Simulation summary

At the SevenNet-l3i5 (machine-learned potential) level, W5Cu (No. 123) shows a formation enthalpy of 0.19 eV atom⁻¹.
According to PET-OMat-S (machine-learned potential), Y4LuP5 (No. 87) (+2% (001) biaxial strain) has a strain energy of 11.28 meV/atom and a ⟨σ_∥⟩ (tension positive) of 3.823 GPa.
According to DFT-r2SCAN, ordered Mg0.8Zn0.2Te (No. 160) has a conduction-band effective mass of 0.19 m₀.
At the rVV10 level, C6H8B2Te4 (No. 2) (P = 1 GPa) shows a computed band-gap energy of 1.14 eV.
According to DFT-PBEsol, HfFe2Al (No. 123) (P4/mmm chemical order, 33% hetero-pairs) has a volume of 13.2 Å³ per atom.
According to DFT-HSE06, RbPbBi (No. 186) (+1% (11-20) biaxial strain) has a computed lowest direct band-gap energy E_dir of 0.535 eV, a strain energy of 0.760 meV/atom and a ⟨σ_∥⟩ (tension positive) of 0.309 GPa.
At the DFT-PBEsol level, Sr2ZrNbO6 (No. 12) shows a lowest Γ-point phonon frequency excluding acoustic modes (imaginary reported as negative) of 67.88 cm⁻¹.
At the MACE-MPA-0+D3(BJ) (machine-learned potential) level, C4H9PO4S (No. 7) shows a volume of 11.2 Å³ per atom.
At the DFT-r2SCAN level, Nb4V2Mo3 (No. 164) shows a computed band-gap energy of 0.00 eV.
According to vdW-DF3-opt2, Ti5Ru6Al (No. 71) has a DOS within ~0.4 eV of E_F of 0.340 states/eV per atom.
According to MACE-MPA-0 (machine-learned potential), Hf6Al2O (P-3m1) has a lowest Γ-point phonon frequency excluding acoustic modes (imaginary reported as negative) of 53.09 cm⁻¹.
According to DFT-HSE06, Cd2Zn3Se3Te2 (No. 160) (P = 0.5 GPa) has a lattice constant a of 4.255 Å, a cell parameter along the c axis of 52.59 Å, a ρ_calc of 5.516 g/cm3, a mean distance to the closest neighbouring atom of 2.573 Å, a minimum first-shell distance around Se of 2.457 Å and a distance from Se to its farthest first-shell neighbor of 2.651 Å.